Calculated properties

BHF₂* → BHF* + F* on Rh(100) by rev-vdW-DF2 (remark: this method missed its lab check; the path may rise further; only an estimate, as no saddle converged; further bonds break past the saddle; the top lies below the separated reactants or products) → intrinsic activation energy of the surface step, from the adsorbed reactant 0.01 eV, apparent activation energy relative to the gas-phase reactant -0.09 eV
HCOOH(ads) → HCOO(ads) + H(ads) on Ru(10-15) with 0.6 nm⁻² of preadsorbed para-cymene, 1.69 nm² cell, cymene: p-cymene by rev-vdW-DF2 (remark: this method missed its lab check on clean surfaces' barriers; an adsorbed state may be short-lived; the search may have missed a lower arrangement of the layer) → intrinsic activation energy of the surface step, from the adsorbed reactant 0.53 eV
reaction MoH2Cp2* → MoH2(cyclo[CCHCHCHCH])(Cp)* + H* on Mo(321) precovered with 10.8 NH per nm², surface cell area 1.67 nm² by optB88-vdW//rev-vdW-DF2 (remark: the same calculation in rev-vdW-DF2 missed its lab check on clean surfaces' barriers; a pose with a barely broken bond is lower; an adsorbed state may be short-lived) → intrinsic activation energy of the surface step, from the adsorbed reactant 1.36 eV
hydrogen loss from adsorbed (CH₃)₂NNH₂ ((CH₃)₂NNH₂* → CH₃N(CH₂)NH₂* + H*) on the Ir(111) slab carrying 1.9 preadsorbed C5H4Me groups per nm², surface cell area 1.61 nm² by rev-vdW-DF2 (remark: this method missed its lab check on clean surfaces' barriers) → intrinsic activation energy of the surface step, from the adsorbed reactant 0.81 eV
reaction Ru(dmbd)(CO)3* → Ru(CO)3* + dmbd* on Al-terminated RuAl(100) precovered with 4.3 C2H5 per nm², 1.61 nm² cell, dmbd: 2,3-dimethylbutadiene by rev-vdW-DF2 (remark: this method missed its lab check on clean surfaces' barriers; a lower path may have been missed; DFT didn't follow the whole path) → intrinsic activation energy of the surface step, from the adsorbed reactant 1.59 eV, apparent activation energy relative to the gas-phase reactant 1.03 eV